Computed values

We ran GW (G0W0@PBE) on Mg2ZnO3 (Cmmm) and found that its calculated band gap is 4.27 eV.

We ran hybrid DFT (HSE06) on the (110) surface of ZrAgZn2 (Fm-3m) (6.8 Å film) and found that its calculated band gap is 0.00 eV.